First-principles data

Crystal  Symmetry  Functional  Computed smallest direct band-gap energy Eg,dir [eV]
orthorhombic Ba₂Mn₂SbAsF₂  Pmma  HSE06  1.73
cubic LiZrPdTl  F-43m  HSE06  1.49
monoclinic AlC₂O₃  C2/m  HSE06  4.34
Na2Si2O5  Pbcn  HSE06  6.51